Relaxed structures from a DFT study of Ti on Al's site at the threading edge (a-type) dislocation in AlN (P63mc)

They can include metastable forms and reference structures, such as a clean host or a free molecule. Learned potentials proposed many of the starting structures, and made any amorphous part.

The defect in the perfect supercell (Al335N336Ti, charge +1), relaxed in r2SCAN:
672
Lattice="17.088 -18.8346 0 20.1949 18.8346 0 0 0 9.9566" pbc="T T T"
N 17.087 -17.04 1.884
N 15.534 -14.349 1.891
N 18.642 -14.349 1.891
N 21.749 -14.35 1.886
N 10.873 -11.659 1.884
N 13.98 -11.658 1.886
N 17.088 -11.659 1.887
N 20.196 -11.658 1.886
N 23.303 -11.659 1.884
N 9.32 -8.969 1.883
N 12.427 -8.968 1.884
N 15.534 -8.968 1.884
N 18.642 -8.968 1.884
N 21.749 -8.968 1.883
N 24.856 -8.969 1.882
N 7.767 -6.278 1.883
N 10.874 -6.278 1.883
N 13.981 -6.278 1.882
N 17.088 -6.278 1.882
N 20.195 -6.278 1.882
N 23.302 -6.278 1.882
N 26.409 -6.278 1.882
N 29.516 -6.279 1.882
N 6.214 -3.588 1.884
N 9.321 -3.587 1.883
N 12.428 -3.587 1.882
N 15.535 -3.587 1.881
N 18.642 -3.587 1.881
N 21.749 -3.587 1.881
N 24.856 -3.587 1.881
N 27.962 -3.588 1.883
N 31.069 -3.588 1.884
N 1.554 -0.898 1.891
N 4.66 -0.897 1.887
N 7.768 -0.896 1.884
N 10.875 -0.897 1.882
N 13.981 -0.897 1.881
N 17.088 -0.897 1.881
N 20.195 -0.897 1.881
N 23.302 -0.897 1.881
N 26.408 -0.897 1.882
N 29.515 -0.897 1.884
N 32.623 -0.897 1.887
N 35.729 -0.898 1.891
N 3.108 1.794 1.891
N 6.215 1.795 1.886
N 9.322 1.794 1.883
N 12.428 1.794 1.881
N 15.535 1.794 1.881
N 18.642 1.794 1.88
N 21.748 1.794 1.881
N 24.855 1.794 1.881
N 27.961 1.794 1.883
N 31.068 1.794 1.886
N 34.174 1.794 1.891
N 7.768 4.485 1.884
N 10.875 4.485 1.882
N 13.982 4.484 1.881
N 17.088 4.484 1.881
N 20.195 4.484 1.881
N 23.302 4.484 1.881
N 26.408 4.485 1.882
N 29.515 4.485 1.884
N 32.622 4.485 1.887
N 9.322 7.175 1.882
N 12.428 7.175 1.881
N 15.535 7.175 1.881
N 18.642 7.175 1.881
N 21.748 7.175 1.881
N 24.855 7.175 1.882
N 27.962 7.175 1.883
N 10.875 9.866 1.882
N 13.981 9.865 1.882
N 17.088 9.865 1.882
N 20.195 9.865 1.882
N 23.302 9.865 1.882
N 26.408 9.865 1.883
N 15.535 12.555 1.883
N 18.642 12.556 1.884
N 21.748 12.556 1.884
N 24.855 12.555 1.884
N 17.088 15.245 1.886
N 20.195 15.247 1.886
N 23.302 15.246 1.886
Al 13.971 -15.241 2.483
Al 17.088 -15.213 2.494
Al 20.205 -15.241 2.483
Al 12.423 -12.551 2.476
Al 21.754 -12.551 2.476
Al 15.531 -12.541 2.48
Al 18.645 -12.541 2.48
Al 10.872 -9.863 2.473
Al 13.979 -9.859 2.474
Al 17.088 -9.857 2.475
Al 20.198 -9.858 2.474
Al 23.304 -9.862 2.473
Al 26.41 -9.865 2.472
Al 9.321 -7.174 2.472
Al 12.427 -7.172 2.472
Al 15.535 -7.17 2.472
Al 18.642 -7.17 2.472
Al 21.75 -7.171 2.472
Al 24.856 -7.174 2.471
Al 27.961 -7.176 2.471
Al 4.665 -4.49 2.474
Al 7.77 -4.486 2.473
Al 10.876 -4.483 2.472
Al 13.982 -4.482 2.471
Al 17.089 -4.481 2.471
Al 20.195 -4.482 2.471
Al 23.301 -4.483 2.471
Al 26.407 -4.485 2.471
Al 29.512 -4.487 2.472
Al 3.118 -1.804 2.48
Al 6.221 -1.797 2.475
Al 9.325 -1.794 2.472
Al 12.43 -1.793 2.471
Al 15.536 -1.792 2.47
Al 18.642 -1.792 2.47
Al 21.748 -1.793 2.47
Al 24.853 -1.794 2.471
Al 27.958 -1.795 2.472
Al 31.062 -1.798 2.475
Al 34.165 -1.804 2.48
Al 1.582 0.88 2.494
Al 4.675 0.893 2.48
Al 7.775 0.896 2.474
Al 10.878 0.897 2.472
Al 13.983 0.897 2.47
Al 17.089 0.897 2.47
Al 20.194 0.897 2.47
Al 23.3 0.897 2.47
Al 26.405 0.896 2.472
Al 29.508 0.896 2.474
Al 32.608 0.893 2.48
Al 35.701 0.881 2.494
Al 6.221 3.59 2.476
Al 9.325 3.588 2.473
Al 12.43 3.588 2.471
Al 15.536 3.587 2.47
Al 18.641 3.587 2.47
Al 21.747 3.587 2.47
Al 24.853 3.587 2.471
Al 27.958 3.588 2.473
Al 31.062 3.589 2.476
Al 7.771 6.28 2.473
Al 10.877 6.279 2.471
Al 13.982 6.277 2.471
Al 17.088 6.277 2.47
Al 20.194 6.277 2.47
Al 23.301 6.277 2.471
Al 26.406 6.278 2.472
Al 29.512 6.28 2.473
Al 12.428 8.968 2.471
Al 15.534 8.966 2.471
Al 18.641 8.966 2.471
Al 21.748 8.966 2.471
Al 24.855 8.967 2.472
Al 27.961 8.969 2.472
Al 13.979 11.656 2.472
Al 17.087 11.655 2.473
Al 20.195 11.655 2.473
Al 23.303 11.655 2.473
Al 26.41 11.657 2.472
Al 15.53 14.344 2.474
Al 18.639 14.343 2.476
Al 21.75 14.343 2.476
Al 20.195 17.029 2.483
N 13.98 -15.247 4.38
N 17.088 -15.249 4.386
N 20.196 -15.246 4.379
N 12.428 -12.556 4.375
N 15.535 -12.555 4.378
N 18.642 -12.555 4.377
N 21.748 -12.556 4.375
N 10.875 -9.865 4.373
N 13.981 -9.864 4.374
N 17.088 -9.865 4.374
N 20.195 -9.865 4.373
N 23.302 -9.865 4.372
N 26.409 -9.866 4.371
N 9.321 -7.175 4.372
N 12.428 -7.174 4.372
N 15.535 -7.174 4.372
N 18.642 -7.174 4.372
N 21.748 -7.174 4.371
N 24.855 -7.175 4.371
N 27.962 -7.175 4.371
N 4.661 -4.485 4.374
N 7.768 -4.484 4.372
N 10.875 -4.484 4.371
N 13.982 -4.484 4.371
N 17.088 -4.484 4.371
N 20.195 -4.484 4.37
N 23.302 -4.484 4.37
N 26.408 -4.484 4.371
N 29.515 -4.485 4.372
N 3.108 -1.794 4.378
N 6.214 -1.794 4.374
N 9.322 -1.794 4.372
N 12.428 -1.793 4.371
N 15.535 -1.793 4.37
N 18.642 -1.793 4.37
N 21.748 -1.793 4.37
N 24.855 -1.794 4.371
N 27.961 -1.794 4.372
N 31.068 -1.794 4.375
N 34.175 -1.794 4.378
N 1.551 0.898 4.386
N 4.661 0.897 4.377
N 7.768 0.897 4.373
N 10.875 0.897 4.371
N 13.982 0.897 4.37
N 17.088 0.897 4.37
N 20.195 0.897 4.37
N 23.301 0.897 4.37
N 26.408 0.897 4.371
N 29.515 0.896 4.374
N 32.622 0.896 4.378
N 35.731 0.898 4.387
N 6.214 3.588 4.375
N 9.321 3.587 4.372
N 12.428 3.588 4.371
N 15.535 3.588 4.37
N 18.642 3.588 4.37
N 21.748 3.588 4.37
N 24.855 3.588 4.371
N 27.962 3.587 4.372
N 31.069 3.588 4.375
N 7.767 6.278 4.373
N 10.874 6.278 4.371
N 13.981 6.278 4.37
N 17.088 6.278 4.37
N 20.195 6.278 4.37
N 23.302 6.278 4.371
N 26.409 6.278 4.372
N 29.516 6.278 4.373
N 12.427 8.969 4.371
N 15.534 8.969 4.371
N 18.642 8.969 4.371
N 21.749 8.969 4.371
N 24.856 8.969 4.371
N 27.963 8.969 4.372
N 13.98 11.659 4.372
N 17.088 11.659 4.372
N 20.195 11.659 4.373
N 23.302 11.659 4.373
N 26.409 11.659 4.372
N 15.534 14.35 4.374
N 18.641 14.35 4.375
N 21.749 14.35 4.375
N 20.195 17.04 4.38
Al 17.088 -17.041 4.974
Al 15.525 -14.341 4.966
Al 18.651 -14.341 4.966
Al 21.757 -14.345 4.966
Al 10.87 -11.656 4.963
Al 13.976 -11.652 4.965
Al 17.088 -11.651 4.966
Al 20.2 -11.652 4.964
Al 23.307 -11.656 4.963
Al 9.319 -8.968 4.961
Al 12.426 -8.965 4.962
Al 15.534 -8.963 4.963
Al 18.643 -8.963 4.963
Al 21.751 -8.964 4.962
Al 24.857 -8.967 4.961
Al 7.768 -6.279 4.961
Al 10.874 -6.277 4.961
Al 13.981 -6.275 4.961
Al 17.089 -6.274 4.961
Al 20.196 -6.275 4.961
Al 23.303 -6.276 4.96
Al 26.408 -6.278 4.96
Al 29.514 -6.28 4.961
Al 6.217 -3.59 4.963
Al 9.323 -3.588 4.961
Al 12.429 -3.586 4.96
Al 15.535 -3.585 4.96
Al 18.642 -3.585 4.96
Al 21.748 -3.586 4.96
Al 24.854 -3.587 4.96
Al 27.96 -3.589 4.961
Al 31.065 -3.591 4.963
Al 1.556 -0.909 4.966
Al 4.667 -0.9 4.966
Al 7.772 -0.898 4.963
Al 10.877 -0.897 4.961
Al 13.983 -0.896 4.96
Al 17.089 -0.896 4.959
Al 20.195 -0.896 4.959
Al 23.3 -0.896 4.96
Al 26.406 -0.897 4.961
Al 29.51 -0.898 4.963
Al 32.616 -0.901 4.966
Al 35.726 -0.91 4.966
Al 3.119 1.798 4.966
Al 6.222 1.795 4.964
Al 9.326 1.794 4.962
Al 12.431 1.794 4.96
Al 15.536 1.794 4.959
Al 18.642 1.794 4.959
Al 21.747 1.794 4.959
Al 24.852 1.794 4.96
Al 27.957 1.794 4.962
Al 31.06 1.795 4.965
Al 34.163 1.797 4.967
Al 7.773 4.487 4.963
Al 10.878 4.485 4.961
Al 13.983 4.484 4.96
Al 17.089 4.484 4.959
Al 20.195 4.484 4.959
Al 23.3 4.484 4.96
Al 26.405 4.485 4.961
Al 29.51 4.486 4.963
Al 32.614 4.489 4.966
Al 9.324 7.176 4.961
Al 12.429 7.175 4.96
Al 15.535 7.174 4.96
Al 18.641 7.173 4.96
Al 21.748 7.173 4.96
Al 24.854 7.174 4.96
Al 27.959 7.176 4.961
Al 10.875 9.866 4.96
Al 13.981 9.864 4.96
Al 17.087 9.862 4.961
Al 20.195 9.862 4.961
Al 23.302 9.863 4.961
Al 26.408 9.864 4.961
Al 15.533 12.552 4.962
Al 18.64 12.55 4.963
Al 21.749 12.55 4.963
Al 24.857 12.552 4.962
Al 17.084 15.239 4.965
Al 20.195 15.237 4.966
Al 23.305 15.239 4.965
N 17.088 -17.041 6.896
N 15.531 -14.347 6.868
N 18.645 -14.347 6.868
N 21.75 -14.349 6.866
N 10.873 -11.659 6.863
N 13.98 -11.658 6.864
N 17.088 -11.659 6.866
N 20.197 -11.658 6.864
N 23.303 -11.659 6.862
N 9.32 -8.968 6.861
N 12.427 -8.968 6.862
N 15.534 -8.968 6.862
N 18.642 -8.968 6.862
N 21.75 -8.968 6.861
N 24.856 -8.968 6.861
N 7.767 -6.278 6.861
N 10.874 -6.277 6.861
N 13.981 -6.277 6.861
N 17.088 -6.277 6.861
N 20.195 -6.277 6.86
N 23.303 -6.277 6.86
N 26.409 -6.278 6.86
N 29.516 -6.279 6.861
N 6.214 -3.588 6.863
N 9.321 -3.587 6.861
N 12.428 -3.587 6.86
N 15.535 -3.587 6.86
N 18.642 -3.587 6.859
N 21.749 -3.587 6.859
N 24.855 -3.587 6.86
N 27.962 -3.588 6.861
N 31.069 -3.588 6.863
N 1.554 -0.901 6.868
N 4.661 -0.897 6.866
N 7.768 -0.897 6.862
N 10.875 -0.897 6.861
N 13.981 -0.897 6.859
N 17.088 -0.897 6.859
N 20.195 -0.897 6.859
N 23.302 -0.897 6.859
N 26.408 -0.897 6.86
N 29.515 -0.897 6.862
N 32.622 -0.897 6.866
N 35.729 -0.901 6.868
N 3.111 1.796 6.868
N 6.216 1.794 6.864
N 9.322 1.794 6.861
N 12.428 1.794 6.86
N 15.535 1.794 6.859
N 18.642 1.794 6.859
N 21.748 1.794 6.859
N 24.855 1.794 6.86
N 27.961 1.794 6.861
N 31.067 1.794 6.864
N 34.172 1.795 6.868
N 7.768 4.485 6.862
N 10.875 4.485 6.86
N 13.982 4.484 6.859
N 17.088 4.484 6.859
N 20.195 4.484 6.859
N 23.301 4.484 6.86
N 26.408 4.485 6.861
N 29.515 4.485 6.863
N 32.621 4.485 6.867
N 9.322 7.175 6.861
N 12.428 7.175 6.86
N 15.535 7.175 6.859
N 18.642 7.175 6.86
N 21.748 7.175 6.86
N 24.855 7.175 6.86
N 27.962 7.175 6.861
N 10.875 9.866 6.86
N 13.981 9.865 6.86
N 17.088 9.865 6.86
N 20.195 9.865 6.861
N 23.302 9.865 6.861
N 26.408 9.865 6.861
N 15.534 12.555 6.861
N 18.642 12.555 6.862
N 21.748 12.555 6.863
N 24.855 12.555 6.862
N 17.087 15.245 6.864
N 20.195 15.246 6.866
N 23.302 15.245 6.864
Al 17.088 -15.224 7.42
Al 26.41 -9.865 7.45
Al 21.75 -7.171 7.45
Al 24.856 -7.174 7.449
Al 27.961 -7.176 7.45
Al 10.876 -4.483 7.45
Al 13.982 -4.482 7.449
Al 17.089 -4.481 7.449
Al 20.195 -4.482 7.449
Al 23.301 -4.483 7.449
Al 26.407 -4.485 7.449
Al 12.43 -1.793 7.449
Al 15.536 -1.792 7.449
Al 18.642 -1.792 7.448
Al 21.748 -1.793 7.449
Al 24.853 -1.794 7.449
Al 1.573 0.886 7.421
Al 10.879 0.897 7.45
Al 13.983 0.897 7.449
Al 17.089 0.897 7.448
Al 20.194 0.897 7.448
Al 23.3 0.897 7.449
Al 26.404 0.896 7.45
Al 35.71 0.885 7.42
Al 12.43 3.588 7.449
Al 15.536 3.587 7.448
Al 18.641 3.587 7.448
Al 21.747 3.587 7.449
Al 24.853 3.587 7.449
Al 10.877 6.279 7.45
Al 13.982 6.277 7.449
Al 17.088 6.277 7.449
Al 20.194 6.277 7.449
Al 23.301 6.277 7.449
Al 26.406 6.278 7.45
Al 12.428 8.968 7.449
Al 15.534 8.966 7.449
Al 18.641 8.966 7.449
Al 21.748 8.966 7.45
Al 24.855 8.967 7.45
Al 13.979 11.656 7.45
Al 13.972 -15.242 7.454
Al 20.204 -15.241 7.454
Al 12.423 -12.551 7.453
Al 21.754 -12.55 7.453
Al 15.531 -12.543 7.453
Al 18.645 -12.543 7.453
Al 10.872 -9.863 7.451
Al 13.979 -9.858 7.452
Al 17.088 -9.857 7.452
Al 20.198 -9.858 7.451
Al 23.305 -9.862 7.451
Al 9.321 -7.174 7.45
Al 12.427 -7.171 7.45
Al 15.535 -7.17 7.45
Al 18.642 -7.17 7.45
Al 4.665 -4.49 7.452
Al 7.771 -4.486 7.451
Al 29.512 -4.487 7.451
Al 3.116 -1.803 7.453
Al 6.221 -1.797 7.452
Al 9.325 -1.794 7.451
Al 27.958 -1.795 7.45
Al 31.062 -1.798 7.452
Al 34.166 -1.804 7.453
Al 4.674 0.894 7.453
Al 7.775 0.896 7.451
Al 29.508 0.895 7.451
Al 32.609 0.893 7.453
Al 6.222 3.589 7.453
Al 9.326 3.588 7.451
Al 27.957 3.588 7.451
Al 31.061 3.589 7.453
Al 7.771 6.28 7.451
Al 29.512 6.28 7.451
Al 27.961 8.969 7.45
Al 17.086 11.655 7.451
Al 20.195 11.654 7.451
Al 23.303 11.655 7.451
Al 26.41 11.657 7.45
Al 15.53 14.344 7.451
Al 18.639 14.342 7.453
Al 21.751 14.343 7.453
Al 20.195 17.03 7.454
N 17.087 -15.209 9.348
N 26.408 -9.866 9.35
N 21.749 -7.173 9.35
N 24.855 -7.175 9.349
N 27.961 -7.176 9.349
N 10.875 -4.484 9.35
N 13.982 -4.483 9.349
N 17.088 -4.483 9.349
N 20.195 -4.483 9.349
N 23.302 -4.484 9.349
N 26.408 -4.485 9.349
N 12.429 -1.793 9.349
N 15.535 -1.793 9.348
N 18.642 -1.793 9.348
N 21.748 -1.793 9.348
N 24.854 -1.794 9.349
N 1.585 0.879 9.348
N 10.876 0.897 9.35
N 13.982 0.897 9.348
N 17.088 0.897 9.348
N 20.195 0.897 9.348
N 23.301 0.897 9.348
N 26.407 0.897 9.35
N 35.697 0.879 9.349
N 12.428 3.587 9.349
N 15.535 3.588 9.348
N 18.642 3.588 9.348
N 21.748 3.588 9.348
N 24.855 3.588 9.349
N 10.874 6.278 9.349
N 13.981 6.278 9.349
N 17.088 6.278 9.348
N 20.195 6.278 9.348
N 23.302 6.278 9.349
N 26.409 6.278 9.35
N 12.427 8.968 9.349
N 15.534 8.968 9.349
N 18.642 8.969 9.349
N 21.749 8.969 9.35
N 24.856 8.969 9.35
N 13.98 11.658 9.35
N 13.981 -15.247 9.358
N 20.195 -15.247 9.357
N 12.428 -12.555 9.353
N 21.748 -12.555 9.353
N 15.532 -12.547 9.354
N 18.644 -12.547 9.354
N 10.875 -9.865 9.351
N 13.981 -9.861 9.351
N 17.088 -9.862 9.352
N 20.196 -9.861 9.351
N 23.302 -9.865 9.351
N 9.322 -7.175 9.35
N 12.428 -7.173 9.35
N 15.535 -7.173 9.35
N 18.642 -7.173 9.35
N 4.664 -4.487 9.352
N 7.769 -4.485 9.351
N 29.514 -4.485 9.35
N 3.113 -1.8 9.354
N 6.216 -1.795 9.352
N 9.322 -1.794 9.35
N 27.961 -1.795 9.35
N 31.066 -1.795 9.352
N 34.17 -1.8 9.354
N 4.669 0.895 9.354
N 7.771 0.896 9.351
N 29.512 0.896 9.351
N 32.614 0.894 9.355
N 6.215 3.587 9.353
N 9.322 3.587 9.35
N 27.961 3.587 9.351
N 31.068 3.587 9.353
N 7.767 6.278 9.351
N 29.516 6.278 9.351
N 27.963 8.969 9.35
N 17.087 11.659 9.351
N 20.195 11.659 9.351
N 23.303 11.659 9.351
N 26.41 11.659 9.35
N 15.531 14.347 9.351
N 18.64 14.35 9.353
N 21.75 14.349 9.353
N 20.195 17.041 9.357
Ti 17.087 -17.04 9.909
Al 21.762 -14.342 9.944
Al 10.869 -11.655 9.941
Al 23.308 -11.655 9.941
Al 13.973 -11.646 9.943
Al 17.088 -11.646 9.945
Al 20.204 -11.646 9.943
Al 9.319 -8.967 9.94
Al 12.425 -8.963 9.94
Al 15.534 -8.961 9.941
Al 18.643 -8.961 9.941
Al 21.752 -8.963 9.94
Al 24.857 -8.967 9.939
Al 7.769 -6.279 9.94
Al 10.874 -6.276 9.939
Al 13.981 -6.274 9.939
Al 17.089 -6.274 9.939
Al 20.196 -6.274 9.939
Al 23.303 -6.276 9.939
Al 26.408 -6.278 9.939
Al 29.514 -6.281 9.939
Al 6.219 -3.591 9.941
Al 9.324 -3.588 9.94
Al 12.429 -3.586 9.939
Al 15.536 -3.585 9.938
Al 18.642 -3.585 9.938
Al 21.748 -3.586 9.938
Al 24.854 -3.587 9.938
Al 27.959 -3.589 9.939
Al 31.064 -3.592 9.941
Al 4.671 -0.903 9.945
Al 7.774 -0.898 9.941
Al 10.878 -0.897 9.939
Al 13.983 -0.896 9.938
Al 17.089 -0.896 9.938
Al 20.195 -0.896 9.937
Al 23.3 -0.896 9.938
Al 26.405 -0.897 9.939
Al 29.509 -0.899 9.941
Al 32.611 -0.904 9.945
Al 6.229 1.795 9.943
Al 9.328 1.794 9.94
Al 12.431 1.794 9.938
Al 15.536 1.794 9.938
Al 18.642 1.794 9.937
Al 21.747 1.794 9.938
Al 24.852 1.794 9.938
Al 27.955 1.794 9.94
Al 31.053 1.794 9.943
Al 7.774 4.487 9.941
Al 10.878 4.485 9.939
Al 13.983 4.484 9.938
Al 17.089 4.484 9.937
Al 20.194 4.484 9.938
Al 23.3 4.484 9.938
Al 26.405 4.485 9.939
Al 29.509 4.487 9.941
Al 32.609 4.492 9.944
Al 9.324 7.176 9.939
Al 12.429 7.175 9.938
Al 15.535 7.173 9.938
Al 18.641 7.173 9.938
Al 21.748 7.173 9.938
Al 24.854 7.174 9.939
Al 27.959 7.176 9.94
Al 10.875 9.865 9.939
Al 13.981 9.863 9.939
Al 17.087 9.862 9.939
Al 20.195 9.862 9.939
Al 23.302 9.862 9.939
Al 26.408 9.864 9.939
Al 18.64 12.549 9.941
Al 21.749 12.549 9.941
Al 15.532 12.55 9.94
Al 24.858 12.551 9.94
Al 17.081 15.233 9.943
Al 20.195 15.231 9.944
Al 23.309 15.233 9.943
Al 15.502 -14.316 9.955
Al 18.674 -14.317 9.955
Al 1.566 -0.941 9.955
Al 35.717 -0.943 9.955
Al 3.151 1.805 9.955
Al 34.13 1.805 9.955
